First-principles data

With PBEsol, we obtain for YScIrNi (F-43m) (remark: without LO-TO splitting) a maximum zone-center phonon frequency (no LO-TO splitting) of 233 cm-1. With r2SCAN, we obtain for Ba3MnSb2O6 (P-3m1) (remark: without LO-TO splitting) a maximum zone-center phonon frequency (no LO-TO splitting) of 568 cm-1.